Crystal; Space group; Case; Functional; Remark; Result; observed
180° ferroelectric domain wall lying in the (31-40) plane of wurtzite LiI; -; an IDB* with a kink every 3½ cells, whose step moves those kinks, at +3% biaxial strain across the polar axis; LDA on r2SCAN+rVV10 geometries; not checked against measurements; "DW energy 22.5 mJ/m²; domain-wall motion barrier per unit wall area 10.9 mJ/m²"; -
Ge; -; Cd on a lattice site (Cd_{Ge}); DD-RSH-CAM; "an unsure finite-size correction; spin-orbit coupling matters here, and is left out; may be too deep; a charge may not be stable; this method missed its lab check"; "(0/−) CTL above the VBM 0.28 eV; (0/−) CTL below the CBM 0.43 eV; (−/2−) CTL above the VBM 0.49 eV; (−/2−) CTL below the CBM 0.23 eV"; Ge (Fd-3m): defect level above the valence band = 0.05 eV (for Cd, acceptor, first of two levels), defect level above the valence band = 0.06 eV (for Cd, 300 K, acceptor), defect level above the valence band = 0.06 eV (for Cd, double acceptor, first ionization level)
bilayer of α-In2Se3 (fourfold side down) with its upper layer shifted 5/12 of the cell's long diagonal from AbBcA AcCbA stacking; -; sites lettered from the bottom, anions in capitals, AbBcA BaAcB is at 1/3; r2SCAN+rVV10; "not checked against measurements; rough, as the gap is nearly or fully closed; a layer's own planes slip at some shifts, so it may keep its form only by symmetry"; "energy relative to AbBcA BaAcB stacking 10.11 meV per unit cell; distance from the top atomic plane of the lower layer to the bottom atomic plane of the upper layer 3.161 Å; electrostatic potential offset between vacuum plateaus (top minus bottom) -2490.7 mV"; -
methylated amorphous SiO2 (a model of SiOCH), with 2.8 Si-CH3 and 1.4 OH per nm², carrying the product of O-H* + Ru(cymene)(chd) → O-Ru(cymene)(chd·H)*; -; reaction Ru(cymene)(chd·H)* + H2 → RuH(cymene)(chd·H)* + H* (with that H on an atom that held the fragment), 1.45 nm² cell, gas at 10 Pa; transition-state theory on r2SCAN+rVV10; "not checked against measurements; a lower path may exist; one patch of a glass that a learned potential made; the slab may have a lower form; with estimated vibrations"; "log10 of the pre-exponential factor for the reaction from the adsorbed state in s⁻¹ at 250 °C 11.6; log10 of the surface reaction rate constant relative to the adsorbed state, k in s⁻¹, T = 250 °C 0.9"; -
Nb5Se4 (niobium selenide); I4/m; r2SCAN structure; r2SCAN + Boltzmann transport with a constant mean free path; this method missed its lab check; "apparent carrier density 1/(e·abs(⟨RH⟩)) at 295 K 1.87 ×10²² cm⁻³; Hall mobility μH at 295 K per nanometer of mean free path 1.62 cm2/V·s"; -
10-cation-layer rutile (P42/mnm) GeO2(100) slab in vacuum; -; bare; one-shot HSE06 on r2SCAN+rVV10 orbitals and geometries; "not checked against measurements; the k-mesh can miss a band edge"; "ionisation energy (mean of both faces) 9.59 eV; electron affinity χ (two-surface average) 5.77 eV; calculated E_gap (counting any surface states) 3.82 eV"; -
gas-phase reaction InH → In + H; -; -; a collision-limit estimate on ωB97M(2)//PBE0-D3(BJ); "not checked against measurements; spin-orbit coupling is treated only roughly"; "maximum possible log10 k∞ at 200 °C, k∞ in s⁻¹ -11.6; maximum possible log10 k∞ at 300 °C, k∞ in s⁻¹ -6.9; maximum possible log10 k∞ at 400 °C, k∞ in s⁻¹ -3.7"; -
monoclinic HfO2; P21/c; Cd on Hf's site, net spin 2 μB at charge +2 and 1 μB at charge +1; r²SCAN; "the same atoms are lower as another defect; one charge would lose its carrier to a band; depends on the cell's size"; "ΔQ (+2/+1) 0.66 amu^½ Å; maximum ionic displacement between the +2 and +1 charge states 0.02 Å"; -
hydroxylated m-ZrO2(-111), bridging OH coverage 4.5 nm⁻²; -; reaction MoO2Cl2 → MoO2Cl* + Cl*, 1.33 nm² cell, gas at 10 Pa; transition-state theory on rev-vdW-DF2//r2SCAN+rVV10; "this method missed its lab check on sticking probabilities; includes a rearrangement of the surface; other bonds change too; the product can fall back, so it assumes a further step that takes 1 s; with estimated vibrations"; "log₁₀ of the net reaction rate per surface site (s⁻¹) at 150 °C, side reactions ignored -0.9; log₁₀ of the net reaction rate per surface site (s⁻¹) at 250 °C, side reactions ignored -0.7; log₁₀ of the net reaction rate per surface site (s⁻¹) at 350 °C, side reactions ignored -0.7; log₁₀ of the net reaction rate per surface site (s⁻¹) at 450 °C, side reactions ignored -0.7"; -
TiN; Fm-3m; free-standing 0.64 nm thick (100) film, 3 atomic layers, 300 K, current along [001]; r²SCAN; not checked against measurements; "ballistic conductance per unit width 8.78 G₀/nm; G_ballistic/A 1.07 ×10¹⁵ S/m²; ballistic conductance per unit area relative to bulk 0.951; bulk-normalized conductivity (CRTA, same τ as bulk) 0.917"; -
unmodified copper (111); -; ordered monolayer of the phosphonic acid C8H19O3P (R-PO(OH)2 → RPO3* + H2, R = octyl), 4.55 molecules per nm², 1 per cell; r2SCAN+rVV10 on rev-vdW-DF2 geometries; not checked against measurements; "per-molecule reaction energy ΔEr (from the uncoated surface and gaseous reactant, ΔEr < 0 favorable) -1.53 eV; bare-surface work function Φ0 4.96 eV"; -
a-InGaZnO4 obtained at a quenching rate of 3 K ps⁻¹; -; "O vacancy (charge +1; the missing O was bonded to 2 Ga and 1 Zn; nearest metals Ga at 1.6 Å, Zn at 1.7 Å, Ga at 2.1 Å, Zn at 3.6 Å and Zn at 3.6 Å)"; HSE06 on r2SCAN geometries; "not checked against measurements; a learned potential made the glass; this form is never the stable one in HSE06"; "RMS field spread σB of the whole In, Ga and H EPR hyperfine pattern about its center of gravity 60.1 mT; overall ESR hyperfine broadening from In, Ga and H nuclei (standard deviation σ, single dominant nucleus excluded) 6.2 mT; PR_spin (fraction of cell, ≈170 atoms) 0.039"; -
elementary step Al(CH3CH(CH2)CH3)Cl* → CH3CH(CH2)CH3* + AlCl* over NiAl(110) (Al/Ni-terminated); -; -; rev-vdW-DF2; this method missed its lab check; forward activation barrier from the adsorbed reactant 0.72 eV; -
a-HfO2/a-In2O3 stack; -; "O atom (bonded to 1 H at 0.97 Å and 2 In at 2.17 to 2.18 Å; bonded to the added H; 5.6 Å into the amorphous In2O3 from the interface) at an O vacancy with added 2 H (charge +4; 2.1 Å into the amorphous In2O3 from the interface) in a stack"; HSE06 ΔSCF; "atoms' shifts narrowly missed their lab check; one small model of the interface; the passivant doesn't stay bonded at the defect"; XPS binding-energy shift of O 1s from the same atom's defect-free value 3.06 eV; -
rutile TiO2 supercell (8 formula units) with 1 Al and 1 Ta substituting for Ti atoms; -; lowest arrangement found, (110) film clamped to the lattice of SnO2, space group Cm, the ideal rutile cell's axes a ≤ b, single domain at 0 K and fixed strain; LDA; "the same calculation in r2SCAN+rVV10 missed its lab check; functionals give different space groups; for one orientation of the dopants; the cell is polar, so this may be a frozen ferroelectric's response; undoped rutile TiO2 comes out much too soft"; "secant permittivity along the film normal between ±1 MV/cm 69.2; P(1 MV/cm) − P(0) along the film normal 6.03 μC/cm2; energy-storage density W at 1 MV/cm normal to the film 2.87 J/cm³"; -
missing oxygen atom in amorphous In-Ga-Zn oxide with In, Ga and Zn in the atomic ratio 3:1:1; -; -; r²SCAN; "a learned potential made the glass; not checked against measurements; the RPA puts such levels lower in energy; some of its traps are shallow in r2SCAN, and may ionise in a larger cell"; SD over samples of the (+2/0) charge-transition level between the most stable sites of each charge 0.22 eV; -
BH3(ads) → BH2(ads) + H(ads) on Mo(110) at an O precoverage of 8.0 nm⁻²; -; 1.12 nm² cell; harmonic transition-state theory on r2SCAN+rVV10//rev-vdW-DF2; "the same calculation in rev-vdW-DF2 missed its lab check on clean surfaces' barriers; any barrier to entering the layer is left out"; log10 of the reactive sticking coefficient at 300 °C, neglecting site blocking by the layer 0.0; -
an isolated pair of neutral Zn and La atoms; -; lowest electronic state found, the interaction energy over the bare nuclei's repulsion; scalar-relativistic r2SCAN; "not checked against measurements; r2SCAN's free La atom has a configuration that isn't the lowest in CCSD(T)"; "Coulomb screening factor for atoms 1.6 Å apart 0.000989; Coulomb screening factor for atoms 1.8 Å apart 0.000522; Coulomb screening factor for atoms 2 Å apart 0.000258; Coulomb screening factor for atoms 2.2 Å apart 0.000101; Coulomb screening factor for atoms 2.4 Å apart 1.13e-05; Coulomb screening factor for atoms 2.6 Å apart -3.74e-05"; -
gas-phase dissociative electron attachment e⁻ + SbCl2(SMe) → SbCl2⁻ + SMe; -; -; PBE0-D3(BJ)//ωB97X-D3(BJ); "not checked against measurements; a ground state's spin is unsure"; thermochemical threshold at 0 K 0.72 eV; -
the gas-phase reaction TaEt5 + H2O → TaEt4(OH) + C2H6; -; -; r2SCAN-D4//PBE0-D3(BJ); "not checked against measurements; the barrier from the reactants' complex may be much higher"; apparent enthalpy barrier of the single step at 298 K, relative to infinitely separated reactants 4.8 kJ/mol; -
substitutional defect Sb_Mo in an unsupported 2H-MoS2 sheet one monolayer thick; -; -; HSE06; "a lower bound, as the guest's own compounds aren't counted; not checked against measurements"; "E_f(q = 0), Mo-rich, μ_Sb = μ(solid Sb) 6.12 eV; E_f(q = 0), S-rich, μ_Sb = μ(solid Sb) 3.20 eV"; -
a-Ta2O5 with an OH site density of 4.7 sites/nm²; -; reaction O-H* + Mo(cht)(CO)3 → O-Mo(CO)3(cht·H)* (Mo(cht)(CO)3 = tricarbonyl(cycloheptatriene)molybdenum), 1.27 nm² cell; HSE06-D3(BJ)//r2SCAN+rVV10; "r2SCAN+rVV10 missed its lab check on barriers; one patch of a glass that a learned potential made; the saddle may be that of another motion; the slab has a lower form"; "transition-state energy relative to the adsorbed state 1.46 eV; ETS relative to the separated reactants -0.17 eV"; -
HP-SnPdLa; -; r2SCAN structure; r2SCAN + SOC + Boltzmann transport with a constant mean free path; not checked against measurements; "Δρ⊥/ρ0 (orbital, averaged over three axes, Bλ = 100 T·nm) 0.96 %; Δρ⊥/ρ0 (orbital, averaged over three axes, Bλ = 1000 T·nm) 56 %; orbital LMR at B × MFP = 100 T nm (mean of three axes) 0.096 %; orbital LMR at B × MFP = 1000 T nm (mean of three axes) 1.9 %"; -
gas-phase dissociative ionization e⁻ + GaMe(NH2) → GaMe⁺ + NH2 + 2 e⁻; -; -; PBE0-D3(BJ)//ωB97X-D3(BJ); not checked against measurements; thermochemical threshold at 0 K 9.84 eV; -